Simulation summary

Task: estimate the HSE06 ΔSCF on r2SCAN geometries result for an O atom (neighbours Ga at 1.90 Å (which has 4 O), In at 2.10 Å (4 O), In at 2.11 Å (4 O); 2.5 Å from the defect) at an O vacancy holding one H (charge +1; as H on metal; the missing O was bonded to 2 In and 1 Ga; nearest metals Ga at 1.9 Å, In at 2.1 Å, In at 2.5 Å, Ga at 3.3 Å and In at 3.7 Å) in underdense amorphous InGaZnO4 of density 4.75 g/cm³ (remark: not checked against measurements; a learned potential made the glass; without the cell's charged background, about 0.2 eV higher per unit of positive charge).
Answer: oxygen 1s core-level binding energy minus its mean value in the film without defects 0.64 eV